DFT results

| Crystal | Symmetry | Case | Functional | Remark | Result |
|---|---|---|---|---|---|
| Zn2Si33C35 | #1 | pair in the middle configuration | HISS | - | calculated largest eigenvalue gap in the neighborhood of the Fermi level 2.015 eV; calculated E_gap (HOMO-LUMO) 0.351 eV; net spin magnetisation per cell 4 μB; maximum atom-resolved spin moment 0.395 μB |
| Ta4VSi | Amm2 | - | r2SCAN | - | mass per unit volume 13.50 g cm⁻³; average nearest-neighbor distance ⟨dNN⟩ 2.729 Å; unit-cell parameter a 3.414 Å; b lattice parameter 4.391 Å; cell parameter along the c axis 13.17 Å; V–neighbour distance averaged over the 8 closest atoms 2.763 Å |
| Ge3SeTe2 | #156 | - | GLLB-SC | - | calculated Eg^dir 1.087 eV |
| Mg2Sn5 | P4/mbm | (100) surface, 10.4 Å film | LDA | - | work function Φ 4.2 eV |
| Ag5Sn | Cmmm | (100) surface, 4.2 Å film | EV93 | - | DOS near EF (about ±0.2 eV) 0.376 states/eV per atom |
| Cu2CaBaSi2 | #164 | neutral point defect V_Ca, periodic cell with 24 atoms | optPBE-vdW | doubtful: the average over energy may be far from the value at the Fermi level itself, and can even change the other way | DOS near EF (about ±0.4 eV) 0.660 states/eV per atom |
| TiHf2NbO8 | Cmmm | (100) surface, 10.1 Å film | optB88-vdW | doubtful: it includes the strain energy of another functional's geometry | surface energy γ 1.3 J/m² |
| montroydite (HgO) | Pnma | Co substituting for Hg, 1 in 16 | r2SCAN | doubtful: it includes the strain energy of another functional's geometry | energy of substitution -0.6 eV |